Calculated properties

TASK on r²SCAN+rVV10 geometries run on 2H-phase MoSe2 (P63/mmc) with 1.56% As-for-Se substitution (dopant concentration 5.0×10²⁰ cm⁻³), bulk layered crystal, periodic array of neutral dopants, at the undoped r2SCAN+rVV10 lattice, no spin-orbit coupling (remark: not checked against measurements) finished: energy of the VBM above the Fermi level for the undoped host at the same hole concentration, assuming rigid bands = 0.254 eV, density of states at EF with the host bands unperturbed and EF shifted to give the same hole concentration = 3.1e+21 per eV per cm³